1. Cr3Ir (space group Pm-3m): r2SCAN B0 303 GPa
2. tetragonal Sc3Au4 (space group I4/mmm): r2SCAN B0 105 GPa
3. monoclinic NaHS (space group P2_1/m), on the lattice of NaHSe: PBEsol B0 8 GPa
4. orthorhombic AgCu2PTe4 (space group Ama2): PET-OMat-S (machine-learned potential) B0 46 GPa
5. Cd2SnSe3S (space group Cc): PET-OMAD-S (machine-learned potential) B0 26 GPa
6. monoclinic Sr2ZrTiO6 (space group P2_1/c): SevenNet-0 (machine-learned potential) B0 158 GPa
7. monoclinic CsKLiSb (space group P2_1/m): r2SCAN B0 14 GPa
8. orthorhombic Pt10PbGe (space group Pmmm): PET-MAD-S 1.6 (machine-learned potential) B0 192 GPa
9. orthorhombic La3Pd4Ag4 (space group Immm): PBEsol B0 95 GPa
10. monoclinic Sr4BiBr5 (space group C2/m): PBEsol B0 13 GPa
11. rhombohedral MgBe4SSe4 (space group R3m): PET-OMat-S (machine-learned potential) B0 67 GPa
12. Ni3Sn (space group I4/mmm): PBEsol B0 190 GPa
13. ScB4As5 (space group I-4): PET-MAD-S 1.6+D3(BJ) (machine-learned potential) B0 103 GPa
14. tetragonal MoCo2Al3 (space group P4/mmm): r2SCAN B0 190 GPa
15. orthorhombic Au3Ag2Zn (space group Cmmm): PET-MAD-S 1.6 (machine-learned potential) B0 106 GPa
16. cubic Mo2CoNiSi2 (space group F-43m): PET-OMat-S (machine-learned potential) B0 177 GPa